DFT results

Formula  Case  Functional  Remark  Shortest bond length Ga-As [Å]  Longest bond length Ga-As [Å]  Bond length Ga-N (to the adsorbate) [Å]
bare In0.5Ga0.5As(110)  surface Ga atom (bonded to 3 As, and to N of the adsorbate; 0.6 Å below the adsorbate-free surface's top heavy atom) beside intact adsorbed NH3, coverage 0.69 per nm²  r²SCAN+rVV10  the alloy is an ordered stand-in  2.46  2.47  2.10
bare, unpassivated (110) GaAs  surface Ga atom (bonded to 3 As, and to N of the adsorbate; 0.2 Å below the adsorbate-free surface's top heavy atom) beside the adsorbed product of the step N2H4 → NHNH2* + H* (N2H4 dissociates at a bond to H), areal coverage of 0.74 per square nanometer  r²SCAN+rVV10  the product may have lower forms  2.43  2.51  1.95